| compound | space group | case | theory | result |
|---|---|---|---|---|
| orthorhombic GeSe | - | substitutional Sb impurity at the Ge site | DFT-HSE06 | nearest-neighbour Sb–Se distance, charge state +1 2.61 Å; displacement of Sb from the lattice site in charge state +1 0.03 Å; nearest-neighbour Sb–Se distance, charge state -1 2.61 Å; displacement of Sb from the lattice site in charge state -1 0.94 Å |
| sphalerite ZnSe | - | substitutional Sb impurity at the Zn site | DFT-HSE06 | nearest-neighbour Sb–Se distance, charge state +2 2.62 Å; displacement of Sb from the lattice site in charge state +2 0.02 Å; nearest-neighbour Sb–Se distance, charge state +1 2.66 Å; displacement of Sb from the lattice site in charge state +1 0.29 Å; nearest-neighbour Sb–Se distance, charge state 0 2.67 Å; displacement of Sb from the lattice site in charge state 0 0.90 Å |
| wurtzite CdSe | No. 186 | substitutional Sb impurity at the Se site | DFT-HSE06 | nearest-neighbour Sb–Se distance, charge state +3 2.63 Å; displacement of Sb from the lattice site in charge state +3 2.32 Å; nearest-neighbour Sb–Cd distance, charge state 0 2.73 Å; displacement of Sb from the lattice site in charge state 0 0.07 Å |
| 2H-MoSe2 | No. 194 | substitutional Sb impurity at the Mo site | DD-RSH-CAM | nearest-neighbour Sb–Se distance, charge state -2 2.66 Å; displacement of Sb from the lattice site in charge state -2 0.05 Å |